{"compound": "Sc3ZrTi2Co6", "space_group": "Cmmm", "method": "PBEsol+DMFT", "max. long-lived d moment (PM state) [Bohr magnetons]": 0.384, "maximum instantaneous local moment of a d shell [Bohr magnetons]": 1.611, "ratio of the quasiparticle effective mass to the band mass": 1.649}